First-principles data

Calculations on AgSc2AsSe2 [I-4m2] with GGA-PBEsol yield a bulk modulus of 56 GPa.
With HISS, we obtain for Mn3Si [P63/mmc] (on the lattice of Mn3Ge) a calculated band gap of 0.00 eV. In the lab, unstrained Mn3Si (Fm-3m) shows a band gap of 0 eV (metallic, no gap).
With GGA-PBEsol, we obtain for zircon-type BiVO4 ((001) in-plane biaxial strain of +1.2%) a hole mass (harmonic mean over directions) of 0.802 m_e, an energy relative to the unstrained cell of 1.986 meV/atom and a mean in-plane stress, positive in tension of 2.113 GPa.
Calculations on CH4N2S [#14] (P = 2 GPa) with r2SCAN+D4 yield a hole mass (harmonic mean over directions) of 2.429 m_e.
Calculations on C6H18N8O6S2 [P-1] (-3.6% biaxial strain in the (001) plane) with rVV10 (remark: doubtful) yield a hole mass (harmonic mean over directions) of 5.569 m_e.
With TASK, we obtain for Cs4TaNb3N8 (cesium tantalum niobium nitride) [#81] a hole mass (harmonic mean over directions) of 0.705 m_e and a median energy of the optical transitions of 5.788 eV.
With PBEsol+DMFT, we obtain for W2Fe3Sb (tungsten iron antimonide) [#194] a largest lasting moment of a d shell in the paramagnet of 0.920 μB, a largest instantaneous moment of a d shell of 1.932 μB and a mass enhancement of the quasiparticles of 2.060.
With PET-OMAD-S (machine-learned potential), we obtain for the Mg-Zn-In-Al compound MgZnInAl2 [#107] an elastic constant C44 of 27.18 GPa, a Poisson's ratio (Hill average) of 0.294, a longitudinal speed of sound in a polycrystal of 4.679 km/s, a transverse speed of sound in a polycrystal of 2.526 km/s and an elastic Debye temperature of 309.8 K.
With GW (G0W0@r2SCAN), we obtain for CuCd2GaTe4 (copper cadmium gallium telluride) [#31] an onset of strong absorption (10 per μm) of 2.300 eV, a reflectance at 589 nm of 28.21 %, a refractive index at 589 nm of 3.233, a refractive index at 193 nm of 1.761 and an extinction coefficient at 193 nm of 2.231.
With HSE, we obtain for cubic perovskite KCdF3 a calculated band gap of 4.51 eV.
Calculations on the Au-In-Sn compound Au2In2Sn [#164] with r²SCAN (remark: doubtful: the k-mesh, or the interpolation on it, may be too coarse) yield a density of states within about 0.2 eV of the Fermi level of 0.371 states/eV per atom.
With r²SCAN, we obtain for PtCoNi4 [Pmmm] a density of states within about 0.2 eV of the Fermi level of 0.970 states/eV per atom, a spin polarisation near the Fermi level of -68.31 % and a largest spin moment on one atom of 2.041 μB.